Q: What does HSE06 give for Na substituting for Lu (site 2 of 2) in Lu2SiO5 in P21/c (1 in 8)?
A: The lattice constant a is 9.112 Å, the lattice constant b is 6.751 Å, the lattice constant c is 6.601 Å, the mean distance from the doped site to its 7 nearest neighbours is 2.446 Å and the change in volume per atom is -0.533 %.

Task: estimate the r2SCAN+D3(BJ) result for I substituting for S (IS) (site 3 of 3) in Mo$_2$S$_3$Se in P-6m2, No. 187 (1 in 18).
Answer: lattice constant a 3.210 Å, lattice constant c 25.43 Å, mean distance from the doped site to its 3 nearest neighbours 2.810 Å and change in volume per atom 2.240 %